First-principles data

When MgGe2P2Cl2 (R-3m) (temperature: 300) is calculated with r2SCAN+rVV10, the highest directional κL at 300 K (r2SCAN+vdW) is 24.9 W/(m·K), the isotope-pure κph at T = 300 K, averaged over directions (BTE, r2SCAN) is 20.14 W/(m·K), the four-phonon (4ph) share of scattering among the phonons responsible for heat transport at 300 K from the Peierls–Boltzmann equation in r2SCAN is 10.0 %, the Λ at κ_cum/κL = 0.5 (r2SCAN phonon BTE, 300 K) is 71.0 nm, the aa component of the lattice thermal conductivity tensor at 300 K (BTE with r2SCAN force constants) is 24.86 W/(m·K) and the κL along b at 300 K (r2SCAN, phonon BTE) is 24.86 W/(m·K). We ran r2SCAN on paramontroseite vanadium dioxide and found that its shear modulus is 59 GPa and its E is 145 GPa. When BiRbF4 (Ama2) is calculated with DD-r2SCANH with spin-orbit coupling, the excess of the smallest direct bandgap over the fundamental bandgap at the DD-r2SCANH level is 0.00 eV. We ran r2SCAN on Be12SiB6 (P3m1) and found that its formation energy is 0.0 eV per atom. We ran r2SCAN+rVV10 on LiAuIn2 (Fm-3m) and found that its mean atomic volume is 19 Å3/atom. When ordered Sn0.5Ge0.5Se (R3m) is calculated with r2SCAN+rVV10, the shear modulus is 22 GPa and the E is 55 GPa. We ran r2SCAN on Al2TaO4N (Pnma) and found that its bulk modulus is 209 GPa. When MgAg2Te2 (Fdd2) is calculated with r2SCAN, the r2SCAN electronic dielectric constant is 8.24. When Np2Fe3Co (P63/mmc) is calculated with r2SCAN, for the best-conducting or the mean polarisation (remark: above a zero of ε1 at 0.59 eV that is too damped to count), the lowest plasmon excitation energy (polarization-averaged or polarized along the best-conducting direction) is 14.88 eV. When ScTi4C4O (P4/nmm) is calculated with r2SCAN, the bulk modulus is 229 GPa. Experimentally, NbSi2 (P6222) has a work function of 4.2 eV. When C40 niobium disilicide(22-43) (P6222) is calculated with PBEsol, the electron work function is 4.4 eV. We ran r2SCAN on half-Heusler GaPtTa(111) (remark: may be polar) and found that its surface energy σ is 2.1 J m⁻². We ran r2SCAN+rVV10 on Al5Nb3O12 (P63/mmc) and found that its shear modulus is 137 GPa and its E is 348 GPa. When VNbN (P4/nmm) (spin-orbit: if heavy) is calculated with r2SCAN, the electrical resistivity of a square nanowire 8 nm wide at 300 K (r2SCAN, with any SOC correction) is 24.6 μΩ·cm. When the (110) surface of BaTaVO6 (Pmc21) is calculated with r2SCAN+rVV10, the ionization potential is 7.4 eV. When silver tetrabromomercurate (Cmmm) is calculated with r2SCAN+rVV10, the magnetization M is 0.0 μB/atom. When lithium orthotantalate (P2/c) is calculated with r2SCAN, the magnetization M is 0.0 μB/atom. When Tl2NaCl3 (Cmmm) is calculated with r2SCAN with the gap of HSE06, with independent particles, the k_film(193 nm) is 1.34 and the film n at 193 nm is 1.84. We ran r2SCAN on Sc2CaBa2S6 (C2/c) and found that its calculated density is 3.69 g/cm³ and its cohesive energy (E_coh) is 5.22 eV per atom. When Ca3B7C11 (Amm2) is calculated with r2SCAN, the magnetization M is 0.0 μB/atom. We ran HSE06 on DyRbP2O7 (P21/c) (remark: 4f levels left out) and found that its calculated Eg (direct) is 6.90 eV and its calculated electronic band gap Eg with SOC included is 6.84 eV. When Cu2LuLi2Te4 (R-3m) is calculated with r2SCAN+D4, the mean atomic volume is 26 Å3/atom. In experiments on TiO2 (Pbca), the band gap is 3.0 eV (brookite). When TiO2-OI (Pbca) is calculated with HSE06, the calculated Eg (direct) is 3.62 eV. When V3Cr3Fe2Li4O16 (Cm) is calculated with r2SCAN+U (remark: without scattering by spins), the κph,a (300 K, r2SCAN+U BTE) is 3.93 W/(m·K), the b-axis κL at 300 K from the phonon BTE with r2SCAN+U is 3.90 W/(m·K), the phonon thermal conductivity in the c direction at 300 K from the BTE with r2SCAN+U force constants is 2.61 W/(m·K), the lattice thermal conductivity along the most conductive direction at 300 K (BTE, r2SCAN+U) is 3.94 W/(m·K) and the average κL at 300 K without isotope scattering (r2SCAN+U, phonon BTE) is 3.49 W/(m·K).